Relaxed structures from a DFT study of the reaction Ti-O + NH3 → Ti-NH2 + H-O of one molecule with one Ti-O bond in amorphous TiSi2O6

They can include metastable forms, forms that only their symmetry keeps from distorting, and reference structures, such as a clean host or a free molecule. Many lattices were held, and may come from another functional. Learned potentials proposed many of the starting structures, and made any amorphous part.

A cell of the film with the gas or its products, at a minimum along the reaction's path (3 H, 1 N, 72 O, 24 Si and 12 Ti atoms), relaxed in r2SCAN+rVV10:
112
Lattice="11.8276 0.0643 -0.23 0.0642 11.7037 0.0183 -0.2289 0.0183 12.0015" pbc="T T T"
O 10.171 4.382 0.009
Ti 2.04 4.968 0.095
Ti 5.259 7.582 0.229
Si 2.958 9.677 0.293
O 2.809 11.283 0.407
O 6.633 0.337 0.499
O 6.996 8.182 0.483
Ti 5.214 4.158 0.564
O 9.214 0.424 0.915
O 6.176 5.616 1.286
O 3.829 6.824 1.266
O 2.441 1.976 1.45
Si 7.772 0.081 1.643
Si 2.136 0.401 1.643
O 0.522 0.222 1.739
Ti 10.771 1.12 1.812
Ti 9.979 4.427 1.803
O 2.704 9.083 1.813
O 2.079 4.542 1.891
O 4.518 3.439 2.048
Ti 7.094 8.612 2.185
O 7.811 10.281 2.247
O 10.81 2.883 2.251
Si 2.928 3.228 2.349
O 8.257 4.47 2.369
Si 3.707 7.962 2.419
O 5.272 8.518 2.445
O 10.735 5.914 2.496
Si 7.1 5.57 2.663
O 7.524 1.106 2.877
O 7.72 7.054 2.931
O 2.945 11.6 2.996
O 10.259 0.45 3.431
H 1.076 5.081 3.746
O 5.332 0.134 3.893
O 2.723 2.967 3.918
O 3.29 7.53 3.915
O 10.347 8.408 3.853
O 6.238 5.13 3.965
Ti 10.815 6.644 4.144
Si 6.612 1.083 4.214
H 1.7 6.485 4.29
Si 3.881 11.409 4.287
N 0.945 5.806 4.455
O 0.808 1.279 4.577
O 6.246 2.597 4.601
Ti 11.331 0.214 4.854
O 3.777 9.915 4.854
O 0.385 10.205 4.867
Si 2.207 1.934 5.048
O 9.81 5.537 5.126
Si 11.044 9.219 5.091
Si 6.297 4.089 5.211
Si 3.662 8.36 5.298
O 3.288 0.772 5.369
H 1.097 5.432 5.42
O 7.376 0.441 5.493
O 5.134 7.881 5.8
O 11.528 7.896 5.913
O 10.094 10.304 5.87
O 7.643 4.366 6.09
O 4.989 4.24 6.165
O 1.954 2.754 6.378
Si 9.169 4.817 6.448
O 2.561 8.041 6.397
O 10.947 0.913 6.611
O 6.28 10.043 6.596
O 10.046 3.522 6.859
Si 6.1 8.492 6.943
Si 6.949 11.471 6.905
O 7.534 7.726 6.95
O 1.052 5.637 7.143
Ti 1.137 7.274 7.348
Ti 10.065 11.265 7.538
O 5.749 0.651 7.603
O 9.234 5.901 7.662
Si 4.666 4.292 7.76
O 8.27 11.28 7.814
Si 2.292 2.723 7.951
Ti 10.901 2.505 8.113
O 3.118 4.095 8.193
O 5.072 5.743 8.246
Si 8.347 7.116 8.237
O 3.339 1.528 8.364
O 5.48 8.277 8.446
O 5.48 3.085 8.499
O 10.956 10.045 8.532
Si 4.94 1.55 8.663
O 0.863 2.527 8.665
O 10.164 0.944 9.021
O 9.129 8.3 8.981
Si 5.699 6.847 9.205
O 1.118 7.654 9.152
O 7.285 6.553 9.328
O 10.413 3.493 9.56
Si 10.152 9.284 9.747
O 5.236 1.026 10.17
O 7.822 1.386 10.554
O 9.495 10.504 10.622
Ti 9.432 0.633 10.727
O 5.027 6.743 10.659
Si 0.82 7.896 10.702
O 11.085 8.365 10.677
Si 10.876 3.415 11.105
O 1.649 9.171 11.245
Si 6.352 1.422 11.27
O 0.602 3.792 11.492
O 10.635 1.851 11.618
O 3.497 4.471 11.591
O 1.174 6.595 11.611
O 6.049 2.918 11.831
O 4.2 9.169 11.837

A cell of the film with the gas or its products, at a minimum along the reaction's path (3 H, 1 N, 72 O, 24 Si and 12 Ti atoms), relaxed in r2SCAN+rVV10:
112
Lattice="11.8276 0.0643 -0.23 0.0642 11.7037 0.0183 -0.2289 0.0183 12.0015" pbc="T T T"
O 9.996 4.265 -0.075
Ti 2.005 4.962 0.13
Ti 5.267 7.551 0.224
Si 2.983 9.685 0.304
O 2.874 11.293 0.413
O 6.623 0.343 0.51
Ti 5.197 4.169 0.545
O 6.996 8.18 0.467
O 9.211 0.398 0.895
O 6.151 5.641 1.274
O 3.815 6.813 1.259
O 2.458 1.984 1.452
Si 7.773 0.07 1.639
Si 2.157 0.407 1.633
O 0.547 0.208 1.69
Ti 9.855 4.33 1.716
Ti 10.778 1.072 1.787
O 2.726 9.09 1.821
O 2.085 4.539 1.911
O 4.53 3.452 2.042
O 10.764 2.835 2.199
O 10.609 5.866 2.247
Ti 7.096 8.596 2.17
O 7.808 10.266 2.237
Si 2.944 3.231 2.36
O 8.159 4.403 2.363
Si 3.706 7.944 2.417
O 5.279 8.485 2.439
Si 7.068 5.567 2.657
O 7.544 1.089 2.881
O 7.744 7.035 2.906
O 2.938 11.605 3.001
O 10.294 0.382 3.395
O 5.325 0.158 3.885
O 2.759 2.961 3.928
H 1.059 5.07 3.901
Ti 10.812 6.5 3.919
O 3.294 7.53 3.921
O 6.2 5.168 3.969
O 10.612 8.309 4.061
Si 6.612 1.099 4.205
H 1.57 6.559 4.326
Si 3.88 11.421 4.286
O 0.8 1.304 4.55
N 0.8 5.894 4.451
O 6.253 2.62 4.562
O 3.799 9.921 4.846
Ti 11.344 0.216 4.851
Si 2.201 1.936 5.044
O 9.809 5.458 5.009
O 0.473 10.24 4.993
Si 6.291 4.103 5.197
Si 3.694 8.368 5.279
Si 11.162 9.239 5.273
O 3.272 0.765 5.378
O 7.358 0.465 5.499
O 5.153 7.879 5.79
O 10.092 10.357 5.835
O 7.642 4.374 6.066
H 0.92 5.516 6.082
O 4.99 4.225 6.165
O 1.938 2.747 6.378
Si 9.187 4.815 6.366
O 2.612 8.063 6.42
O 11.626 8.223 6.434
O 10.949 0.938 6.597
O 6.254 10.06 6.587
O 10.053 3.525 6.821
O 7.555 7.755 6.9
Si 6.118 8.503 6.929
Si 6.932 11.483 6.904
O 1.011 5.652 7.089
Ti 1.249 7.365 7.429
Ti 10.047 11.291 7.516
O 5.739 0.663 7.611
O 9.278 5.931 7.555
Si 4.658 4.291 7.756
O 8.253 11.271 7.806
Si 2.283 2.718 7.949
Ti 10.896 2.507 8.074
O 3.103 4.099 8.175
O 5.047 5.751 8.234
Si 8.379 7.117 8.165
O 3.331 1.53 8.371
O 5.516 8.269 8.438
O 5.464 3.093 8.517
O 10.957 10.091 8.508
Si 4.93 1.555 8.675
O 0.857 2.534 8.667
O 9.134 8.305 8.934
O 10.129 0.959 8.992
O 7.322 6.513 9.243
Si 5.737 6.829 9.181
O 1.344 7.598 9.221
O 10.407 3.498 9.513
Si 10.164 9.283 9.694
O 5.221 1.024 10.18
O 7.808 1.373 10.554
O 11.123 8.326 10.561
O 9.513 10.475 10.61
Ti 9.42 0.61 10.698
O 5.096 6.714 10.651
Si 0.87 7.898 10.734
Si 10.82 3.385 11.067
Si 6.342 1.423 11.275
O 1.627 9.209 11.284
O 0.514 3.833 11.537
O 10.64 1.806 11.557
O 3.456 4.462 11.596
O 1.174 6.615 11.672
O 6.035 2.924 11.822
O 4.197 9.133 11.818

A cell of the film after the reaction (3 H, 1 N, 72 O, 24 Si and 12 Ti atoms), relaxed in r2SCAN+rVV10:
112
Lattice="11.8276 0.0643 -0.23 0.0642 11.7037 0.0183 -0.2289 0.0183 12.0015" pbc="T T T"
O 10.255 4.396 0.026
Ti 2.095 4.986 0.025
Ti 5.223 7.605 0.157
Si 2.942 9.705 0.223
O 6.955 8.186 0.438
O 2.792 11.309 0.362
O 6.61 0.316 0.45
Ti 5.232 4.132 0.554
O 9.191 0.426 0.883
O 6.19 5.598 1.248
O 3.814 6.833 1.203
O 2.381 1.989 1.441
Si 7.744 0.079 1.603
Si 2.112 0.406 1.611
O 0.505 0.182 1.701
O 2.653 9.079 1.724
Ti 10.755 1.069 1.809
Ti 10.057 4.411 1.816
O 2.104 4.582 1.813
O 4.497 3.411 2.017
Ti 7.036 8.631 2.14
O 7.793 10.28 2.208
O 10.784 2.824 2.253
Si 2.895 3.253 2.313
O 8.328 4.546 2.354
Si 3.658 7.971 2.357
O 5.217 8.547 2.402
O 10.961 5.807 2.53
Si 7.121 5.596 2.62
O 7.477 1.101 2.835
O 7.703 7.098 2.887
O 2.933 11.594 2.955
O 10.245 0.372 3.401
O 5.296 0.129 3.905
O 2.689 3.009 3.886
O 6.246 5.145 3.908
O 3.24 7.547 3.853
O 10.617 8.3 4.104
Si 6.576 1.095 4.181
Ti 10.933 6.498 4.182
Si 3.833 11.418 4.274
O 0.759 1.313 4.511
O 6.213 2.615 4.546
H 1.654 6.28 4.552
Ti 11.308 0.237 4.856
O 3.689 9.93 4.857
Si 2.153 1.967 4.994
O 0.434 10.26 5.048
O 9.797 5.496 5.133
Si 6.266 4.107 5.156
N 0.879 6.076 5.192
Si 3.624 8.354 5.241
O 3.228 0.803 5.33
Si 11.106 9.271 5.313
O 7.361 0.486 5.464
H 0.97 5.097 5.486
O 5.12 7.921 5.716
O 10.027 10.399 5.827
O 4.945 4.265 6.092
O 7.584 4.389 6.069
O 1.881 2.786 6.328
O 2.568 7.951 6.372
Si 9.105 4.829 6.451
O 11.506 8.253 6.503
O 6.233 10.102 6.541
O 10.919 0.983 6.584
O 9.936 3.516 6.892
O 7.499 7.791 6.9
Si 6.061 8.547 6.873
Si 6.91 11.522 6.87
Ti 1.103 7.175 7.222
O 5.707 0.716 7.547
Ti 10.005 11.347 7.501
O 9.157 5.935 7.644
Si 4.633 4.343 7.687
O 0.493 5.477 7.676
O 8.212 11.332 7.806
Si 2.254 2.768 7.896
Ti 10.871 2.541 8.106
O 3.065 4.168 8.082
O 5.047 5.795 8.161
Si 8.303 7.185 8.193
O 3.313 1.595 8.323
O 5.413 8.333 8.364
O 5.434 3.15 8.459
O 10.934 10.152 8.464
Si 4.913 1.609 8.621
O 0.845 2.571 8.64
H 0.321 5.337 8.62
O 9.096 8.374 8.921
O 10.13 1 9.005
O 1.353 7.68 8.971
Si 5.641 6.911 9.131
O 7.23 6.651 9.288
O 10.437 3.557 9.555
Si 10.186 9.312 9.653
O 5.222 1.074 10.122
O 11.18 8.311 10.423
O 7.82 1.351 10.523
Si 0.936 7.911 10.511
O 4.949 6.797 10.574
O 9.586 10.496 10.62
Ti 9.445 0.631 10.719
Si 10.922 3.423 11.092
O 1.675 9.209 11.123
Si 6.35 1.415 11.231
O 0.655 3.797 11.434
O 1.273 6.593 11.398
O 3.545 4.458 11.538
O 10.649 1.858 11.582
O 6.083 2.905 11.821
O 4.195 9.209 11.791

A cell of the film after the reaction (3 H, 1 N, 72 O, 24 Si and 12 Ti atoms), relaxed in r2SCAN+rVV10:
112
Lattice="11.4199 -0.3749 0.1033 -0.3568 11.3142 0.1828 0.1033 0.1897 11.7594" pbc="T T T"
O 1.241 9.35 0.272
O 7.284 3.585 0.534
O 0.369 4.173 0.508
O 2.994 7.361 0.549
O 9.989 7.004 0.732
O 6.055 10.793 0.725
O 4.135 0.669 0.789
O 9.442 9.553 0.846
Si 2.668 8.908 0.854
O 8.915 0.964 0.96
Si 3.53 2.128 1.009
O 4.679 3.117 1.655
O 5.226 5.969 1.704
O 2.584 4.941 1.832
Si 0.941 4.803 1.893
O 2.268 1.952 2.008
Ti 9.032 10.776 2.044
Ti 6.97 2.86 2.173
O 0.293 6.217 2.221
Si 6.11 10.976 2.348
O 2.617 9.182 2.444
Ti 10.004 6.505 2.542
O 7.979 6.555 2.45
O 6.379 1.192 2.593
Ti 4.077 4.539 2.748
O 7.485 10.251 2.881
O 10.716 -0.101 3.006
O 8.522 2.805 3.047
O 4.919 10.169 3.03
O 0.681 3.708 3.086
Ti 6.508 6.194 3.229
O 6.488 4.232 3.336
Si 1.868 2.659 3.427
O 10.172 7.955 3.62
Si 3.454 9.885 3.63
H 6.784 8.787 3.746
O 9.711 5.145 3.835
O 3.21 3.426 3.942
O 6.23 8.042 4.092
O 4.546 5.768 4.153
O 2.714 11.167 4.225
Ti 8.403 4.104 4.367
Ti 11.436 -0.068 4.622
O 1.372 1.603 4.571
O 3.785 8.829 4.837
N 7.381 5.776 5.071
Si 10.639 8.124 5.162
O -0.01 9.924 5.183
H 7.996 6.508 5.437
Si 5.235 8.38 5.403
O 0.261 7.353 5.502
Ti 3.109 0.703 5.74
Si 4.111 5.793 5.72
H 6.758 5.488 5.827
O 2.529 6.032 5.803
O 10.251 0.415 5.861
O 8.516 3.315 6.011
O 4.83 0.292 6.059
O 9.309 8.1 6.131
O 6.025 9.508 6.238
O 4.98 7.059 6.288
O 4.574 4.497 6.549
Si 1.417 6.926 6.546
O 2.996 2.347 6.569
O 1.999 10.858 7.074
O 2.121 8.213 7.201
Si 5.271 10.579 7.221
Si 4.036 3.227 7.415
Si 10.101 0.328 7.477
Si 8.818 3.16 7.582
O 0.768 5.994 7.685
O 5.287 2.289 7.817
O 9.165 1.59 7.887
Ti 8.996 8.321 7.92
Si 2.531 9.579 7.94
O 6.712 0.029 7.956
O 9.959 4.241 7.988
O 0.108 1.039 8.105
O 4.147 9.735 8.06
O 9.264 10.146 8.088
O 10.029 6.928 8.517
O 7.353 7.762 8.493
O 7.567 3.37 8.594
Si 10.798 5.493 8.587
O 3.392 3.766 8.813
Ti 6.382 1.507 8.999
O 1.868 9.515 9.405
Si 0.213 1.367 9.689
O 0.571 2.91 10.035
O 5.228 0.584 10.094
O 11.168 5.115 10.12
Si 7.231 7.304 10.073
O 7.51 5.703 10.23
O 5.596 3.387 10.259
Si 4.025 3.853 10.294
O 1.231 0.321 10.368
O 10.159 0.684 10.426
O 7.663 1.738 10.49
Ti 7.345 3.917 10.499
O 10.832 8.955 10.487
Si 0.873 10.008 10.566
O 8.386 8.22 10.747
O 4.03 5.375 10.822
O 5.818 7.604 10.814
Si 11.224 3.734 10.94
O 9.66 3.195 11.059
Si 9.104 1.635 11.178
O 3.197 2.928 11.331
Si 9.733 8.467 11.601
Si 4.734 11.235 11.726
O 3.927 9.846 11.753
Ti 4.611 6.707 11.853

A cell of the film with the gas or its products, at a minimum along the reaction's path (3 H, 1 N, 72 O, 24 Si and 12 Ti atoms), relaxed in r2SCAN+rVV10:
112
Lattice="11.4199 -0.3749 0.1033 -0.3568 11.3142 0.1828 0.1033 0.1897 11.7594" pbc="T T T"
O 1.332 9.583 0.24
O 2.918 7.47 0.325
O 0.27 4.066 0.442
O 7.279 3.634 0.54
O 10.048 7.222 0.735
O 9.321 9.717 0.739
O 4.223 0.772 0.752
Si 2.738 9.016 0.765
O 6.155 10.933 0.766
O 9.013 1.171 0.928
Si 3.535 2.187 0.99
O 5.039 6.051 1.583
O 4.578 3.274 1.675
O 2.294 5.045 1.84
Si 0.685 4.685 1.876
O 2.272 1.926 1.971
Ti 9.098 10.953 1.99
O 7.854 6.596 2.12
Si 6.548 -0.173 2.213
Ti 7 3.037 2.22
O -0.149 5.975 2.243
O 2.774 9.165 2.366
Ti 9.771 6.627 2.475
O 6.353 1.38 2.581
Ti 3.806 4.642 2.705
O 10.836 -0.032 2.932
Ti 6.345 6.334 2.93
O 7.623 10.593 2.934
O 0.516 3.529 3.024
O 8.539 2.975 3.105
O 5.043 10.252 3.053
Si 1.785 2.585 3.384
O 6.609 4.492 3.428
O 10.141 8.05 3.542
Si 3.575 9.867 3.582
O 3.037 3.487 3.898
O 9.334 5.509 4.061
O 4.464 5.728 4.091
O 6.305 7.704 4.16
O 2.766 11.112 4.175
Ti 8.309 4.199 4.492
Ti 11.373 -0.056 4.613
O 1.381 1.525 4.555
O 3.879 8.764 4.74
Si 10.599 8.135 5.093
O -0.073 9.946 5.179
Si 5.307 8.243 5.324
O 0.255 7.379 5.409
Ti 3.136 0.605 5.694
Si 4.061 5.744 5.675
O 2.475 5.981 5.74
H 7.24 6.519 5.724
O 10.142 0.456 5.814
O 4.855 0.185 6.023
O 8.616 3.203 6.01
N 7.456 5.572 6.033
O 9.289 8.085 6.084
O 6.054 9.376 6.21
O 4.907 6.988 6.289
O 3.038 2.259 6.504
O 4.543 4.433 6.482
Si 1.384 6.913 6.467
H 6.681 5.239 6.609
H 8.261 5.677 6.653
O 2.01 10.791 7.044
O 2.107 8.163 7.171
Si 5.295 10.454 7.168
Si 10.042 0.334 7.427
Si 4.052 3.15 7.361
Si 8.817 3.131 7.595
O 0.712 5.973 7.587
O 5.329 2.247 7.777
O 6.731 -0.07 7.9
O 9.076 1.548 7.946
Ti 8.981 8.336 7.852
Si 2.545 9.519 7.912
O 0.062 1.095 7.998
O 9.92 4.252 8.009
O 4.161 9.65 8.033
O 9.254 10.148 8.056
O 7.351 7.746 8.435
O 10.016 6.949 8.468
O 7.532 3.392 8.551
Si 10.784 5.52 8.55
O 3.388 3.683 8.752
Ti 6.47 1.44 8.9
O 1.891 9.496 9.386
Si 0.216 1.432 9.576
O 0.553 2.987 9.887
Si 7.262 7.308 10.018
O 5.322 0.615 10.066
O 11.199 5.191 10.085
O 1.289 0.415 10.203
Si 3.983 3.874 10.237
O 7.557 5.713 10.195
O 5.574 3.511 10.269
O 10.194 0.747 10.386
O 7.662 1.769 10.46
Ti 7.333 3.931 10.477
O 10.86 9.083 10.472
Si 0.916 10.108 10.51
O 3.88 5.425 10.688
O 5.824 7.598 10.719
O 8.41 8.248 10.672
Si 11.193 3.771 10.832
O 9.613 3.276 10.886
Si 9.122 1.703 11.115
O 3.178 2.972 11.311
Si 9.719 8.621 11.55
Ti 4.51 6.769 11.665
O 4.072 9.914 11.744
Si 4.852 11.323 11.728

A cell of the film with the gas or its products, at a minimum along the reaction's path (3 H, 1 N, 72 O, 24 Si and 12 Ti atoms), relaxed in r2SCAN+rVV10:
112
Lattice="11.4199 -0.3749 0.1033 -0.3568 11.3142 0.1828 0.1033 0.1897 11.7594" pbc="T T T"
O 1.259 9.417 0.266
O 0.369 4.167 0.434
O 7.197 3.654 0.519
O 2.974 7.399 0.563
O 4.103 0.697 0.8
O 9.884 7.148 0.772
O 9.345 9.676 0.775
O 6.058 10.861 0.783
Si 2.68 8.956 0.858
O 8.933 1.1 0.956
Si 3.489 2.152 1.006
O 4.628 3.154 1.654
O 5.199 5.981 1.738
Si 0.901 4.792 1.832
O 2.529 4.979 1.841
O 2.216 1.988 1.997
Ti 9.044 10.901 2.023
Ti 6.863 2.973 2.175
O 0.126 6.137 2.182
O 2.641 9.239 2.442
Si 6.129 11.057 2.41
Ti 9.888 6.54 2.493
O 6.369 1.296 2.602
O 8.033 6.181 2.603
Ti 4.035 4.566 2.776
O 7.557 10.466 2.917
O 10.776 -0.033 2.963
O 8.474 3.008 3.02
O 0.617 3.726 3.066
O 4.926 10.281 3.098
Ti 6.403 6.297 3.337
Si 1.816 2.674 3.423
O 6.331 4.211 3.457
O 10.098 7.953 3.591
Si 3.455 9.944 3.648
O 3.146 3.449 3.942
O 6.11 7.946 4.037
O 9.834 5.146 4.147
H 10.678 4.661 4.207
O 4.482 5.772 4.184
O 2.659 11.213 4.219
Ti 8.233 4.16 4.403
Ti 11.42 -0.059 4.605
O 1.321 1.645 4.581
O 3.752 8.886 4.851
Si 10.579 8.131 5.131
N 7.286 5.806 5.173
O -0.064 9.922 5.153
Si 5.227 8.377 5.337
O 0.225 7.367 5.449
H 7.902 6.557 5.498
Ti 3.085 0.733 5.738
O 10.204 0.431 5.819
Si 4.059 5.832 5.758
O 2.469 6.042 5.808
H 6.664 5.564 5.945
O 4.8 0.306 6.039
O 8.384 3.284 5.967
O 9.257 8.097 6.104
O 6.007 9.504 6.207
O 4.897 7.108 6.314
Si 1.358 6.955 6.527
O 2.942 2.38 6.569
O 4.524 4.529 6.58
O 1.963 10.881 7.057
O 2.039 8.238 7.205
Si 5.245 10.568 7.179
Si 10.05 0.342 7.434
Si 3.973 3.253 7.429
Si 8.731 3.172 7.55
O 0.674 6.01 7.633
O 9.129 1.618 7.845
O 5.204 2.29 7.838
O 6.665 0.043 7.931
O 9.853 4.29 7.911
Ti 8.914 8.347 7.881
Si 2.497 9.602 7.921
O 4.112 9.744 8.028
O 0.056 1.035 8.069
O 9.197 10.168 8.052
Si 10.707 5.526 8.538
O 9.956 6.968 8.492
O 7.279 7.777 8.467
O 7.487 3.37 8.559
O 3.328 3.803 8.824
Ti 6.336 1.51 8.982
O 1.855 9.563 9.399
Si 0.164 1.392 9.646
O 0.516 2.946 9.952
Si 7.197 7.316 10.048
O 5.228 0.599 10.123
O 11.102 5.149 10.068
O 7.507 5.72 10.186
O 1.191 0.371 10.349
O 5.543 3.432 10.251
Si 3.972 3.889 10.3
O 10.111 0.732 10.393
O 7.623 1.785 10.481
Ti 7.291 3.94 10.483
O 10.825 8.999 10.495
Si 0.867 10.058 10.562
O 8.362 8.257 10.681
O 3.976 5.403 10.85
O 5.808 7.594 10.838
Si 11.184 3.763 10.874
O 9.613 3.255 11.009
Si 9.07 1.693 11.156
O 3.152 2.947 11.329
Si 9.669 8.584 11.568
O 3.964 9.865 11.772
Si 4.745 11.268 11.766
Ti 4.586 6.723 11.886

A cell of the film after the reaction (3 H, 1 N, 72 O, 24 Si and 12 Ti atoms), relaxed in r2SCAN+rVV10:
112
Lattice="11.4199 -0.3749 0.1033 -0.3568 11.3142 0.1828 0.1033 0.1897 11.7594" pbc="T T T"
O 1.269 9.422 0.263
O 0.37 4.165 0.433
O 7.189 3.669 0.517
O 2.977 7.401 0.565
O 4.108 0.689 0.802
O 9.863 7.141 0.782
O 9.361 9.676 0.767
O 6.066 10.858 0.773
Si 2.69 8.961 0.853
O 8.946 1.1 0.952
Si 3.491 2.145 1.004
O 4.628 3.149 1.651
O 5.201 5.982 1.744
Si 0.901 4.785 1.835
O 2.53 4.975 1.845
O 2.216 1.981 1.992
Ti 9.056 10.899 2.016
Ti 6.858 2.982 2.173
O 0.12 6.127 2.186
O 2.655 9.253 2.436
Si 6.143 11.057 2.399
Ti 9.886 6.532 2.502
O 6.388 1.296 2.59
O 8.038 6.143 2.64
Ti 4.04 4.558 2.781
O 7.568 10.459 2.905
O 10.786 -0.039 2.958
O 8.473 3.028 3.012
O 0.618 3.717 3.065
O 4.943 10.283 3.095
Ti 6.393 6.29 3.349
Si 1.817 2.665 3.419
O 6.307 4.206 3.458
O 10.097 7.954 3.589
Si 3.47 9.955 3.642
O 3.148 3.439 3.941
O 6.117 7.942 4.046
O 9.845 5.16 4.179
O 4.472 5.777 4.185
O 2.68 11.228 4.211
H 10.694 4.692 4.268
Ti 8.24 4.176 4.398
Ti 11.416 -0.06 4.605
O 1.321 1.637 4.578
O 3.76 8.897 4.847
Si 10.573 8.131 5.131
N 7.256 5.787 5.192
O -0.07 9.922 5.157
Si 5.23 8.382 5.34
H 7.861 6.539 5.534
O 0.218 7.368 5.452
Ti 3.091 0.737 5.733
O 10.197 0.43 5.814
Si 4.052 5.84 5.759
O 2.462 6.046 5.807
O 4.806 0.311 6.041
O 8.394 3.29 5.958
H 6.639 5.514 5.957
O 9.247 8.095 6.099
O 6.012 9.507 6.211
O 4.887 7.117 6.316
Si 1.353 6.96 6.528
O 2.94 2.384 6.566
O 4.519 4.537 6.581
O 1.966 10.883 7.048
O 2.037 8.241 7.204
Si 5.248 10.573 7.182
Si 10.045 0.342 7.429
Si 3.969 3.258 7.427
Si 8.731 3.173 7.544
O 0.672 6.013 7.635
O 9.126 1.619 7.838
O 5.201 2.296 7.834
O 6.665 0.048 7.935
O 9.852 4.29 7.912
Ti 8.91 8.348 7.875
Si 2.498 9.606 7.917
O 4.113 9.747 8.027
O 9.195 10.167 8.048
O 0.054 1.036 8.062
Si 10.704 5.528 8.539
O 9.952 6.969 8.488
O 7.276 7.781 8.467
O 7.486 3.369 8.553
O 3.325 3.806 8.824
Ti 6.334 1.521 8.98
O 1.854 9.571 9.394
Si 0.157 1.392 9.639
O 0.511 2.945 9.95
Si 7.201 7.315 10.047
O 5.227 0.609 10.122
O 11.1 5.151 10.069
O 5.545 3.438 10.243
O 7.52 5.72 10.176
O 1.177 0.367 10.346
Si 3.973 3.887 10.3
O 10.1 0.733 10.38
O 7.619 1.792 10.486
Ti 7.296 3.943 10.482
O 10.832 8.978 10.497
Si 0.866 10.055 10.561
O 8.361 8.258 10.682
O 5.811 7.582 10.841
Si 11.182 3.764 10.874
O 3.971 5.398 10.858
O 9.61 3.258 11.007
Si 9.068 1.694 11.153
O 3.156 2.936 11.324
Si 9.67 8.576 11.569
O 3.974 9.863 11.761
Si 4.751 11.269 11.76
Ti 4.586 6.718 11.89

A cell of the film with the gas or its products, at a minimum along the reaction's path (3 H, 1 N, 72 O, 24 Si and 12 Ti atoms), relaxed in r2SCAN+rVV10:
112
Lattice="11.4199 -0.3749 0.1033 -0.3568 11.3142 0.1828 0.1033 0.1897 11.7594" pbc="T T T"
O 1.094 9.528 0.215
O 0.462 3.989 0.311
O 3.136 7.87 0.337
O 6.036 10.555 0.436
O 9.652 10.013 0.555
O 7.369 3.436 0.78
O 10.068 7.433 0.817
Si 2.566 9.299 0.817
O 4.855 1.245 0.863
O 9.143 1.273 0.934
Si 3.648 2.33 0.966
O 4.326 3.643 1.624
O 4.953 6.174 1.645
Si 0.499 4.601 1.81
O 2.438 1.805 1.922
O 1.95 5.351 2.009
Si 6.385 10.331 2.013
Ti 8.939 10.802 1.965
Ti 7.71 2.271 2.095
O 10.693 5.2 2.123
O 7.834 6.507 2.088
O 7.691 9.398 2.159
O 7.483 0.364 2.404
Ti 9.645 6.662 2.449
O 2.575 9.379 2.437
Ti 3.541 4.877 2.707
O 0.479 3.328 2.842
O 5.051 10.028 2.8
O 10.529 -0.158 3.038
Ti 6.329 6.34 3.013
H 5.286 1.573 3.195
Si 1.806 2.494 3.277
O 8.797 2.949 3.272
N 6.051 2.162 3.53
O 10.203 8.057 3.527
Si 3.625 9.908 3.56
H 5.684 3.075 3.808
O 2.915 3.542 3.828
O 6.745 4.8 3.888
O 3.502 0.001 3.97
O 4.413 5.788 4.082
O 6.309 7.773 4.15
O 9.349 5.713 4.286
O 1.4 1.421 4.448
H 6.404 1.705 4.377
Ti 8.389 4.317 4.496
Ti 11.264 -0.022 4.638
O 3.928 8.845 4.752
Si 10.592 8.142 5.085
O -0.15 10.006 5.224
O 0.325 7.459 5.401
Si 5.351 8.267 5.353
Ti 3.223 0.633 5.73
Si 4.104 5.767 5.688
O 10.002 0.586 5.77
O 2.513 5.989 5.774
O 9.292 8.095 6.093
O 4.93 0.23 6.152
O 8.227 3.606 6.188
O 4.943 7.012 6.3
O 6.087 9.398 6.26
O 4.599 4.427 6.413
Si 1.415 6.935 6.468
O 3.148 2.258 6.575
O 2.07 10.772 7.015
O 2.164 8.155 7.197
Si 5.339 10.447 7.261
Si 9.878 0.435 7.382
Si 4.182 3.2 7.382
O 0.697 5.994 7.552
Si 8.685 3.331 7.69
O 5.504 2.347 7.776
Ti 8.983 8.371 7.846
O 8.878 1.673 7.868
Si 2.579 9.514 7.931
O 11.35 0.817 7.991
O 9.931 4.29 8.047
O 9.139 10.233 7.995
O 4.191 9.643 8.098
O 6.418 11.208 8.196
Si 10.79 5.582 8.547
O 10.055 7.023 8.485
O 7.424 7.73 8.557
O 7.544 3.519 8.82
O 3.551 3.796 8.76
Ti 6.597 1.482 8.91
O 1.903 9.497 9.392
Si 0.183 1.466 9.463
O 0.563 3.012 9.754
O 5.292 0.848 10.028
O 1.221 0.402 10.067
O 11.25 5.242 10.07
Si 7.327 7.348 10.153
O 10.157 0.822 10.277
Si 3.968 4.024 10.299
O 10.805 9.047 10.306
Si 0.842 10.099 10.438
O 5.586 3.892 10.516
O 7.742 5.794 10.47
O 7.66 1.785 10.575
Ti 7.358 4.032 10.695
O 5.823 7.536 10.744
Si 11.262 3.792 10.755
O 3.608 5.517 10.821
O 9.667 3.34 10.896
O 8.335 8.409 10.852
Si 9.175 1.774 11.101
O 3.244 2.901 11.233
Si 5.183 0.252 11.511
Si 9.757 8.761 11.539
Ti 4.471 6.841 11.719
O 3.545 10.62 11.836
